According to r²SCAN molecular dynamics, the recoil ejection of SiHCl2 from the surface of H-terminated Si(110) (one H per surface Si) after addition of 3.2 HCl per nm² (recoil: 5.125 eV to whole SiHCl2, direction: outward normal, surface attachment: 1 Si-Si bond, depth of group's Si below highest atom: 1.43 Å, cell: 1.25 nm², temperature: 0 K, one trajectory) has a vertical displacement of SiHCl2 at 18.39 fs of 0.560 Å, a vertical displacement of SiHCl2 at 35.99 fs of 1.04 Å, a vertical displacement of SiHCl2 at 55.79 fs of 1.51 Å, a vertical displacement of SiHCl2 at 82.19 fs of 2.02 Å and a vertical displacement of SiHCl2 at 117.39 fs of 2.52 Å.